r²SCAN+U predicts that NiMgLa<sub>2</sub>O<sub>6</sub> [No. 148] has an average volume per atom of 11.4 A^3/atom.